Computed values

At the vdW-DF-cx level, MnFeNi (P3m1) (+5.4% shear strain between [0001] and [1-100]) shows a DOS near EF (about ±0.2 eV) of 1.309 states/eV per atom and a mean magnitude of the group velocity on the Fermi surface of 2.754 10⁵ m/s.

According to DFT-PBEsol, half-Heusler CoMnTe has a frequency of the lowest Γ-point optical mode (negative values denote imaginary frequencies) of 185.3 1/cm.

According to DFT-PBE, AlLu2As3 (P-6m2) has a DOS near EF (about ±0.2 eV) of 0.179 states/eV per atom.

At the DFT-PBEsol level, AlGaInN3 (Imm2) shows a me* of 0.15 m0.